Relaxed structures from a DFT study of Cu on Zn's site at the Se core of the 30° Shockley partial in ZnSe (F-43m)

They can include metastable forms and reference structures, such as a clean host or a free molecule. Learned potentials proposed many of the starting structures, and made any amorphous part.

The defect in the dipole's cell (CuSe288Zn287, charge -1), relaxed in r2SCAN:
576
Lattice="21.4935 -19.6491 0.9503 20.2659 19.6491 -1.1305 0 0 16.0278" pbc="T T T"
Se 11.006 9.376 -0.536
Zn 27.238 10.266 -0.522
Se 27.238 12.691 -0.484
Se 15.682 6.105 -0.388
Se 22.664 6.133 -0.35
Zn 24.952 6.978 -0.412
Se 17.986 9.382 -0.38
Se 24.938 9.416 -0.43
Zn 13.326 10.171 -0.445
Zn 20.295 10.206 -0.377
Se 13.355 12.657 -0.436
Se 20.313 12.662 -0.355
Zn 15.684 13.456 -0.365
Zn 22.63 13.5 -0.387
Zn 22.716 3.687 -0.268
Zn 17.98 6.916 -0.348
Se 22.665 15.947 -0.318
Zn 18.074 16.756 -0.271
Se 25.248 -0.425 -0.068
Zn 20.6 0.409 -0.084
Zn 27.489 0.466 -0.091
Zn 13.688 0.438 -0.028
Se 16.162 -3.691 0.143
Se 23.12 -3.684 0.095
Zn 18.444 -2.86 0.084
Zn 25.426 -2.884 0.123
Se 27.866 -6.953 0.25
Se 30.203 -3.629 0.233
Se 13.921 -6.968 0.329
Zn 30.189 -6.139 0.324
Zn 11.546 -2.842 0.286
Zn 9.293 -6.139 0.541
Se 9.275 -3.73 0.612
Zn 32.554 -2.92 0.572
Se 37.23 -3.723 0.659
Zn 4.727 -2.848 0.747
Se 39.685 -0.429 0.805
Se 4.802 -0.403 0.855
Se 32.766 -0.419 0.853
Zn 37.411 0.413 0.855
Zn 9.411 0.291 1.041
Zn 2.541 0.428 0.952
Se 37.579 2.862 1.057
Zn 5.126 3.671 1.188
Zn 33.082 3.796 1.201
Se 33.067 6.21 1.269
Zn 30.74 0.67 1.402
Se 9.824 2.765 1.358
Zn 7.531 6.884 1.389
Se 30.753 3.034 1.452
Se 12.163 6.038 1.528
Zn 28.41 7.036 1.458
Se 28.409 9.456 1.469
Zn 26.087 13.516 1.533
Zn 12.202 3.515 1.555
Se 26.132 6.161 1.588
Zn 14.472 6.866 1.599
Se 14.49 9.356 1.569
Se 21.466 9.395 1.625
Zn 16.805 10.174 1.619
Zn 23.77 10.231 1.581
Se 16.837 12.645 1.638
Se 23.774 12.672 1.608
Se 16.961 2.848 1.729
Se 23.9 2.858 1.745
Zn 19.245 3.666 1.748
Zn 26.157 3.728 1.662
Se 19.184 6.121 1.662
Zn 21.481 6.945 1.652
Zn 19.159 13.472 1.653
Se 19.209 15.931 1.724
Zn 21.54 16.776 1.699
Se 21.787 -0.42 1.935
Se 28.709 -0.409 1.938
Zn 17.139 0.402 1.917
Zn 24.061 0.414 1.918
Se 14.879 -0.43 1.972
Se 24.246 -16.768 2.106
Zn 19.641 -15.947 2.132
Se 19.63 -3.683 2.096
Se 26.64 -3.678 2.147
Zn 14.973 -2.863 2.138
Zn 21.926 -2.871 2.085
Se 19.703 -13.495 2.206
Se 26.662 -13.506 2.224
Zn 22.032 -12.675 2.187
Se 22.044 -10.217 2.21
Zn 17.417 -9.387 2.247
Zn 24.37 -9.414 2.226
Se 17.386 -6.948 2.227
Se 24.357 -6.947 2.191
Zn 26.678 -6.156 2.237
Zn 19.69 -6.13 2.179
Zn 28.961 -2.899 2.193
Zn 15.125 -12.64 2.291
Se 29.02 -10.266 2.317
Se 15.106 -10.211 2.327
Se 31.352 -6.955 2.349
Zn 12.75 -6.128 2.333
Se 12.704 -3.715 2.284
Zn 31.343 -9.455 2.397
Zn 10.46 -9.381 2.48
Se 10.447 -6.964 2.528
Zn 33.688 -6.189 2.511
Se 33.732 -3.702 2.579
Zn 8.139 -2.817 2.622
Se 5.83 -3.707 2.734
Zn 36.087 -2.908 2.665
Se 36.23 -0.438 2.844
Zn 40.857 0.416 2.818
Se 1.374 -0.415 2.947
Zn 6.023 0.37 2.861
Zn 33.989 0.461 2.879
Se 8.231 -0.462 2.967
Zn 36.476 3.716 3.073
Se 6.265 2.841 3.193
Se 34.149 2.887 3.183
Zn 31.911 7.029 3.291
Zn 8.679 3.495 3.371
Se 8.674 6.03 3.405
Se 29.591 6.236 3.448
Zn 29.553 3.83 3.471
Zn 10.997 6.859 3.506
Se 11.003 9.362 3.466
Zn 27.239 10.266 3.485
Se 27.238 12.69 3.522
Se 13.438 2.798 3.639
Se 15.686 6.101 3.623
Zn 24.953 6.979 3.596
Se 17.985 9.38 3.627
Se 24.939 9.416 3.577
Zn 13.326 10.164 3.562
Zn 20.296 10.206 3.63
Se 13.352 12.649 3.569
Zn 15.682 13.453 3.641
Zn 22.63 13.5 3.621
Se 27.335 2.89 3.671
Zn 15.726 3.631 3.702
Zn 22.722 3.687 3.741
Se 22.665 6.133 3.658
Zn 17.991 6.916 3.657
Se 20.313 12.661 3.652
Se 22.667 15.947 3.691
Zn 18.073 16.755 3.735
Se 20.444 2.853 3.765
Se 11.446 -0.51 3.861
Se 18.328 -0.42 3.939
Se 25.249 -0.426 3.939
Zn 20.604 0.406 3.924
Zn 27.49 0.466 3.916
Zn 13.656 0.332 3.976
Se 20.766 -16.779 4.127
Zn 23.108 -15.952 4.112
Se 23.122 -3.685 4.102
Zn 18.443 -2.864 4.091
Zn 25.428 -2.885 4.13
Se 23.173 -13.491 4.189
Zn 18.569 -12.665 4.218
Zn 25.513 -12.69 4.219
Se 18.57 -10.219 4.245
Se 25.53 -10.218 4.236
Zn 20.887 -9.402 4.214
Se 20.864 -6.949 4.185
Zn 16.213 -6.123 4.232
Zn 23.176 -6.144 4.187
Se 16.157 -3.689 4.15
Se 30.203 -3.628 4.24
Se 16.247 -13.493 4.282
Zn 13.944 -9.386 4.339
Zn 27.865 -9.432 4.301
Se 13.916 -6.961 4.331
Se 27.864 -6.945 4.256
Zn 30.188 -6.137 4.333
Zn 11.566 -2.839 4.327
Se 11.628 -10.2 4.466
Zn 9.289 -6.125 4.552
Se 9.272 -3.72 4.611
Zn 32.554 -2.92 4.58
Se 37.228 -3.726 4.665
Zn 4.728 -2.849 4.758
Se 39.684 -0.431 4.81
Se 4.808 -0.402 4.876
Se 32.766 -0.419 4.861
Zn 37.41 0.413 4.861
Zn 2.545 0.425 4.963
Se 37.579 2.861 5.064
Zn 5.12 3.675 5.183
Zn 33.081 3.797 5.209
Se 33.066 6.21 5.277
Zn 30.74 0.67 5.41
Se 9.901 2.769 5.439
Zn 7.522 6.899 5.376
Se 30.753 3.035 5.459
Se 12.183 6.085 5.542
Zn 28.411 7.035 5.465
Se 28.409 9.455 5.476
Zn 26.094 13.522 5.539
Zn 12.215 3.598 5.594
Se 26.133 6.161 5.595
Zn 14.498 6.89 5.617
Se 14.497 9.37 5.578
Se 21.467 9.397 5.632
Zn 16.814 10.181 5.628
Zn 23.772 10.235 5.588
Se 16.838 12.649 5.645
Se 23.779 12.677 5.615
Se 16.955 2.848 5.732
Zn 26.16 3.728 5.67
Se 19.184 6.122 5.671
Zn 21.482 6.947 5.659
Zn 19.16 13.474 5.66
Se 19.207 15.932 5.73
Zn 21.537 16.777 5.706
Zn 10.277 0.285 5.768
Se 23.903 2.857 5.753
Zn 19.244 3.666 5.753
Se 21.79 -0.421 5.942
Se 28.708 -0.408 5.946
Zn 17.146 0.401 5.93
Zn 24.063 0.414 5.924
Se 14.884 -0.431 5.99
Se 24.246 -16.768 6.112
Zn 19.642 -15.947 6.139
Se 19.631 -3.685 6.102
Zn 21.927 -2.872 6.091
Se 19.703 -13.495 6.214
Se 26.659 -13.502 6.225
Zn 22.032 -12.675 6.196
Se 22.044 -10.217 6.218
Zn 24.369 -9.414 6.235
Se 17.386 -6.95 6.232
Se 24.356 -6.947 6.2
Zn 26.677 -6.157 6.247
Zn 19.69 -6.132 6.185
Se 26.64 -3.678 6.156
Zn 14.984 -2.865 6.157
Zn 28.961 -2.899 6.2
Zn 15.124 -12.639 6.297
Se 29.018 -10.258 6.315
Se 15.104 -10.21 6.332
Zn 17.417 -9.389 6.253
Zn 12.755 -6.145 6.349
Se 12.718 -3.73 6.305
Zn 31.345 -9.461 6.407
Se 31.353 -6.96 6.355
Zn 10.461 -9.386 6.486
Se 10.448 -6.968 6.531
Zn 33.689 -6.192 6.519
Se 33.732 -3.704 6.585
Zn 8.169 -2.848 6.647
Se 5.845 -3.696 6.742
Zn 36.087 -2.91 6.672
Zn 40.853 0.417 6.824
Se 8.219 -0.434 6.913
Se 36.231 -0.439 6.851
Zn 5.989 0.444 6.874
Zn 33.99 0.461 6.886
Se 1.368 -0.414 6.952
Zn 36.476 3.717 7.08
Se 6.278 2.885 7.192
Se 34.149 2.887 7.19
Zn 31.911 7.029 7.299
Zn 8.688 3.616 7.382
Se 8.668 6.101 7.403
Zn 29.553 3.83 7.479
Se 29.591 6.236 7.455
Zn 11.011 6.869 7.545
Se 11.007 9.37 7.478
Zn 27.239 10.266 7.492
Se 27.239 12.691 7.53
Se 13.445 2.83 7.643
Se 15.688 6.108 7.638
Zn 24.953 6.979 7.602
Se 17.986 9.382 7.636
Se 24.939 9.416 7.584
Zn 13.329 10.168 7.578
Zn 20.296 10.207 7.638
Se 13.354 12.653 7.578
Zn 22.63 13.501 7.628
Se 27.335 2.891 7.679
Zn 15.744 3.641 7.721
Zn 22.722 3.688 7.747
Se 22.665 6.134 7.665
Zn 17.993 6.919 7.67
Se 20.313 12.662 7.659
Zn 15.684 13.454 7.65
Se 22.665 15.947 7.695
Zn 18.074 16.755 7.743
Se 20.443 2.854 7.769
Se 11.456 -0.463 7.936
Se 18.334 -0.421 7.946
Se 25.249 -0.425 7.947
Zn 20.608 0.408 7.931
Zn 27.489 0.466 7.924
Zn 13.699 0.396 7.987
Se 20.766 -16.778 8.134
Zn 23.109 -15.951 8.12
Se 23.12 -3.684 8.11
Zn 18.449 -2.864 8.099
Zn 25.427 -2.884 8.137
Se 23.176 -13.49 8.196
Zn 18.568 -12.665 8.225
Zn 25.519 -12.694 8.231
Se 25.532 -10.221 8.244
Zn 20.885 -9.401 8.221
Se 20.863 -6.948 8.193
Zn 16.217 -6.128 8.239
Zn 23.175 -6.143 8.195
Se 16.166 -3.695 8.161
Se 30.203 -3.629 8.246
Se 16.246 -13.492 8.289
Se 18.568 -10.218 8.252
Zn 13.945 -9.392 8.348
Zn 27.869 -9.443 8.315
Se 13.921 -6.968 8.343
Se 27.866 -6.952 8.263
Zn 30.188 -6.139 8.339
Zn 11.549 -2.857 8.307
Se 11.627 -10.2 8.474
Zn 9.294 -6.141 8.556
Se 9.275 -3.73 8.627
Zn 32.554 -2.921 8.586
Se 37.229 -3.725 8.673
Zn 4.727 -2.848 8.762
Se 39.685 -0.43 8.818
Se 4.803 -0.402 8.867
Se 32.766 -0.42 8.867
Zn 37.411 0.413 8.868
Zn 2.542 0.428 8.964
Zn 9.411 0.299 9.079
Se 37.579 2.861 9.071
Zn 5.128 3.672 9.207
Zn 33.082 3.796 9.216
Se 33.067 6.21 9.283
Zn 30.74 0.67 9.417
Se 9.825 2.767 9.389
Zn 7.535 6.882 9.427
Se 30.753 3.034 9.466
Zn 28.41 7.036 9.472
Se 28.409 9.456 9.483
Zn 26.086 13.515 9.548
Se 12.163 6.034 9.559
Se 26.132 6.161 9.602
Zn 14.47 6.866 9.638
Se 14.49 9.356 9.587
Se 21.466 9.395 9.639
Zn 16.805 10.174 9.638
Zn 23.77 10.231 9.595
Se 23.773 12.671 9.622
Se 16.961 2.85 9.74
Zn 12.209 3.506 9.657
Zn 26.158 3.728 9.677
Se 19.185 6.122 9.68
Zn 21.482 6.945 9.667
Se 16.837 12.645 9.653
Zn 19.159 13.472 9.668
Se 19.209 15.931 9.737
Zn 21.539 16.776 9.713
Se 23.9 2.858 9.76
Zn 19.245 3.666 9.76
Zn 17.138 0.403 9.93
Zn 24.062 0.415 9.933
Se 14.879 -0.428 9.989
Se 21.788 -0.42 9.952
Se 28.709 -0.409 9.952
Se 24.248 -16.767 10.117
Zn 19.641 -15.947 10.145
Se 19.631 -3.683 10.113
Zn 21.927 -2.87 10.1
Se 19.703 -13.495 10.22
Se 26.664 -13.505 10.237
Zn 22.031 -12.675 10.202
Se 22.044 -10.217 10.224
Zn 24.37 -9.413 10.242
Se 17.386 -6.949 10.243
Se 24.357 -6.947 10.206
Zn 19.69 -6.13 10.194
Se 26.64 -3.677 10.162
Zn 14.973 -2.86 10.152
Zn 28.961 -2.899 10.207
Zn 15.125 -12.64 10.305
Se 29.021 -10.267 10.331
Se 15.106 -10.212 10.341
Zn 17.417 -9.388 10.262
Zn 26.678 -6.156 10.252
Zn 12.751 -6.128 10.348
Se 12.705 -3.715 10.304
Zn 31.344 -9.456 10.421
Se 31.352 -6.956 10.361
Zn 10.46 -9.381 10.494
Se 10.448 -6.964 10.542
Zn 33.688 -6.189 10.527
Se 33.732 -3.702 10.592
Zn 8.137 -2.82 10.641
Se 5.828 -3.709 10.748
Zn 36.087 -2.908 10.679
Zn 40.857 0.416 10.831
Se 36.23 -0.438 10.857
Zn 6.014 0.376 10.88
Zn 33.989 0.461 10.892
Se 8.219 -0.465 10.988
Se 1.374 -0.415 10.959
Zn 36.477 3.716 11.087
Se 6.259 2.841 11.205
Se 34.149 2.888 11.197
Zn 31.911 7.029 11.305
Zn 8.687 3.467 11.444
Se 8.682 6.022 11.421
Zn 29.553 3.83 11.486
Se 29.591 6.236 11.462
Se 11.003 9.363 11.479
Zn 27.238 10.265 11.499
Se 27.238 12.689 11.536
Se 15.682 6.099 11.645
Zn 11.016 6.848 11.577
Zn 24.952 6.978 11.61
Se 17.986 9.38 11.642
Se 24.938 9.415 11.591
Zn 13.322 10.166 11.584
Zn 20.294 10.205 11.645
Se 13.353 12.653 11.583
Zn 22.629 13.5 11.635
Se 13.413 2.814 11.689
Se 27.335 2.89 11.686
Zn 15.679 3.619 11.709
Se 22.664 6.133 11.672
Zn 17.979 6.914 11.675
Se 20.313 12.661 11.666
Zn 15.682 13.454 11.656
Se 22.665 15.946 11.705
Zn 18.073 16.756 11.749
Se 20.438 2.855 11.78
Zn 22.717 3.687 11.755
Se 11.441 -0.509 11.871
Zn 20.597 0.409 11.938
Zn 27.489 0.466 11.93
Se 18.322 -0.415 11.954
Se 25.249 -0.425 11.954
Zn 13.634 0.385 11.985
Se 20.766 -16.779 12.14
Zn 23.108 -15.951 12.124
Se 23.121 -3.684 12.117
Zn 18.439 -2.858 12.105
Zn 25.428 -2.885 12.145
Se 23.174 -13.491 12.201
Zn 18.569 -12.665 12.232
Zn 25.515 -12.692 12.236
Se 25.531 -10.219 12.249
Zn 20.887 -9.401 12.229
Se 20.864 -6.948 12.2
Zn 16.212 -6.119 12.247
Zn 23.176 -6.144 12.202
Se 16.155 -3.685 12.165
Se 16.247 -13.493 12.296
Se 18.57 -10.218 12.26
Zn 27.868 -9.434 12.318
Se 13.916 -6.961 12.346
Se 27.865 -6.946 12.269
Zn 30.189 -6.137 12.346
Se 30.203 -3.627 12.253
Zn 11.564 -2.828 12.35
Zn 13.944 -9.386 12.353
Se 11.628 -10.2 12.48
Zn 9.288 -6.125 12.566
Se 9.272 -3.722 12.626
Zn 32.555 -2.919 12.594
Se 37.229 -3.724 12.679
Zn 4.727 -2.849 12.773
Se 39.685 -0.43 12.823
Se 4.802 -0.404 12.892
Se 32.766 -0.418 12.874
Zn 37.411 0.413 12.874
Zn 2.542 0.426 12.977
Se 37.58 2.862 13.078
Zn 5.117 3.672 13.197
Zn 33.081 3.797 13.223
Se 33.066 6.211 13.291
Zn 30.74 0.67 13.424
Se 9.927 2.792 13.449
Zn 7.532 6.892 13.387
Se 30.753 3.035 13.473
Zn 28.41 7.035 13.479
Se 28.408 9.454 13.49
Cu 12.21 3.59 13.628
Se 12.182 6.033 13.556
Se 26.132 6.16 13.609
Zn 14.445 6.882 13.627
Se 14.5 9.374 13.591
Se 21.466 9.396 13.646
Zn 16.81 10.183 13.641
Zn 23.771 10.235 13.601
Se 23.778 12.676 13.629
Zn 26.093 13.522 13.553
Zn 10.255 0.35 13.75
Se 16.94 2.855 13.744
Zn 26.157 3.727 13.684
Se 19.181 6.122 13.685
Zn 21.478 6.946 13.673
Se 16.84 12.653 13.659
Zn 19.161 13.475 13.674
Se 19.208 15.934 13.744
Zn 21.537 16.778 13.72
Se 23.9 2.857 13.767
Zn 19.225 3.665 13.766
Zn 17.124 0.413 13.941
Zn 24.06 0.414 13.938
Se 14.867 -0.421 13.999
Se 21.786 -0.42 13.956
Se 28.709 -0.408 13.96
Se 24.24 -16.768 14.125
Se 19.629 -3.683 14.116
Zn 21.925 -2.87 14.105
Zn 19.643 -15.947 14.152
Se 19.703 -13.495 14.228
Se 26.661 -13.504 14.237
Zn 22.033 -12.676 14.21
Se 22.045 -10.217 14.232
Zn 24.371 -9.415 14.249
Se 17.385 -6.948 14.246
Se 24.357 -6.948 14.214
Zn 19.689 -6.129 14.199
Se 26.641 -3.678 14.17
Zn 28.961 -2.899 14.214
Zn 14.977 -2.846 14.168
Zn 15.124 -12.639 14.311
Se 29.021 -10.26 14.328
Se 15.105 -10.21 14.346
Zn 17.417 -9.387 14.267
Zn 26.679 -6.158 14.261
Se 12.717 -3.73 14.32
Zn 31.349 -9.458 14.419
Se 31.353 -6.956 14.368
Zn 12.754 -6.142 14.363
Zn 10.46 -9.386 14.5
Se 10.448 -6.969 14.545
Zn 33.689 -6.189 14.532
Se 33.733 -3.701 14.599
Zn 36.087 -2.908 14.686
Zn 8.168 -2.843 14.66
Se 5.844 -3.698 14.756
Zn 40.852 0.417 14.838
Se 8.214 -0.435 14.914
Se 36.232 -0.437 14.865
Zn 5.99 0.444 14.889
Zn 33.99 0.461 14.9
Se 1.367 -0.414 14.968
Zn 36.477 3.717 15.093
Se 6.266 2.882 15.207
Se 34.149 2.888 15.204
Zn 8.693 3.603 15.347
Zn 31.91 7.03 15.313
Se 8.672 6.097 15.414
Zn 29.553 3.83 15.493
Se 29.591 6.236 15.469
Zn 11.026 6.864 15.502
Se 13.432 2.831 15.624
Se 27.335 2.89 15.692
Zn 15.703 3.629 15.737
Se 20.437 2.855 15.782
Se 11.454 -0.458 15.933
Se 18.327 -0.417 15.956
Se 20.766 -16.778 16.149
Zn 23.109 -15.951 16.134
Se 23.176 -13.491 16.21
Zn 18.568 -12.664 16.239
Zn 25.521 -12.696 16.241
Zn 20.886 -9.401 16.234
Se 20.863 -6.948 16.206
Zn 23.175 -6.143 16.208
Se 16.246 -13.492 16.302
Se 18.569 -10.218 16.266
Se 25.533 -10.223 16.257
Zn 27.871 -9.445 16.325
Zn 16.215 -6.124 16.252
Zn 13.945 -9.391 16.362
Se 11.627 -10.2 16.488
